DFT results

[AM05] Ba₂LaO₄Sr (C2/m) (remark: doubtful: it includes the strain energy of another functional's geometry): ΔH_mix relative to Ba₃LaO₄ (C2/m) and Sr₃LaO₄ (C2/m) = -9.032 meV per atom
[AM05] BaLaO₄Sr₂ (Cm) (remark: doubtful: it includes the strain energy of another functional's geometry): ΔH_mix relative to Ba₃LaO₄ (C2/m) and Sr₃LaO₄ (C2/m) = 0.858 meV per atom